Computed values

compound & symmetry & case & theory & remark & defect density threshold for 10% suppression of κ$_{ph}$ at T = 300 K [per cm³] & defect density threshold for 50% suppression of κ$_{ph}$ at T = 300 K [per cm³] \\
\hline
4H-SiC & P6$_{3}$mc & point defect Cu$_{Si}$, 4H, Si(h) site, neutral charge state, 3 unpaired electrons, directionally averaged & PBEsol (partly with r2SCAN force constants) + T-matrix and Boltzmann transport & the same calculation in r2SCAN missed its lab check; leaves out scattering by the defect's spin or reorientation; from a small supercell, whose images affect the defect strongly & 2.4e+18 & 6.5e+19 \\